First-principles data

Task: estimate the RPBE//r²SCAN+rVV10 result for the reaction O-H* + Mn(MeCp)(CO)3 → O-Mn(CO)3* + MeCpH (first ligand exchange) on SiO$_2$(101) surface (α-cristobalite) bearing 4.9 OH/nm² as single silanols (1.63 nm² cell) (remark: not checked against measurements).
Answer: adsorption energy before reaction (negative if bound) 0.20 eV, reaction energy (from the separated reactants to the separated products) 1.91 eV, reaction energy (from the separated reactants to the adsorbed products, before desorption) 2.17 eV and desorption energy of the gaseous product -0.26 eV